First-principles data

Crystal; Symmetry; System; Theory; Remark; Result
ScPdP; P-62m; (10-10) surface, 22.6 Å film; r²SCAN+SOC; -; N(E) within ~0.2 eV of E_F 0.364 states/eV per atom
CdHg2SeTe2(100); Imm2, No. 44; thickness t = 9.0 Å; DFT-r2SCAN; -; CBM depth below vacuum 4.4 eV
YPd6Cu6; C2/m, No. 12; substitutional Cd impurity at the Pd site (site 3 of 3), 1 in every 12 substituted; r²SCAN+SOC; doubtful: it includes the strain energy of another functional's geometry; substitution energy E_sub 0.1 eV
BaCrS3; P63/mmc, No. 194; -; DFT-HSE06; -; "N(E) within ~0.2 eV of E_F 0.124 states/eV per atom; spin polarization P close to the Fermi level 69.62 %; maximum local spin moment 2.385 μB"
Pt2Ni2Cu2Al9; P-3m1, No. 164; -; r²SCAN+SOC; -; N(E) within ~0.4 eV of E_F 0.196 states/eV per atom
MgLaPd4In2; R-3m, No. 166; -; DFT-r2SCAN; -; N(E) within ~0.2 eV of E_F 0.436 states/eV per atom
SrYAuSe3; -; (010) thin film, roughly 8 angstroms thick, using the ordered phase's crystallographic axes; GAM; -; CBM depth below vacuum 3.6 eV
Y2AuZn7; C222, No. 21; -; SG4; -; N(E) within ~0.4 eV of E_F 0.527 states/eV per atom
HfZr3Al2C2; P3m1, No. 156; neutral C self-interstitial, 32-atom supercell, elemental reference states; DFT-r2SCAN; -; energy of formation 0.9 eV
BaSrCdAs2; Cmc21; (100) surface, 4.5 Å film; DFT-PBEsol; -; CBM depth below vacuum 1.7 eV
ZrFeCo4; F-43m, No. 216; substitutional Zn impurity at the Fe site, 1 in every 4 substituted; r²SCAN+rVV10; -; substitution energy E_sub 0.0 eV
double hexagonal close-packed iron monohydride; -; -; DFT-PBEsol; -; V/N 6 A^3/atom
Ta2Nb4MoW5; Cm, No. 8; -; DFT-r2SCAN; -; "mass per unit volume 14.43 g/cc; mean nearest-neighbour distance 2.780 Å; lattice parameter along the a axis 5.579 Å; cell parameter along the b axis 9.101 Å; lattice parameter c 8.388 Å; β (conventional cell) 109.1 deg"
Zr5Ti3N8; Cmm2, No. 35; substitutional Mo impurity at the Zr site (site 1 of 4), 1 in every 10 substituted; r²SCAN+SOC; -; N(E) within ~0.4 eV of E_F 0.365 states/eV per atom
Cs4HClBr2; P2/m; neutral H vacancy, 32-atom cell, from the pure elements; PET-OMat-S (machine-learned potential); -; energy of formation 0.4 eV
Mg2HfTi3O10; Cm, No. 8; neutral vacant Ti site (site 3 of 3), 48-atom supercell, elemental reference states; DFT-r2SCAN; -; energy of formation 14.8 eV